1. (111)-oriented bixbyite Y2O3 with a bare surface, F atom (in C5HF6O2; bonded to C, and to Y of the surface) of reacted hexafluoroacetylacetone (enol) (split into C5HF6O2 (on Y) and H (on O)), 0.52 nm⁻² coverage: r²SCAN on r²SCAN+rVV10 geometries (remark: other products may be lower) ground-state q_Bader(F) -0.68 e, F Bader charge (core-hole state, incl. hole charge) 0.04 e, adsorbate's uptake of Bader electrons in response to core ionisation (overstates the charge transfer) 0.11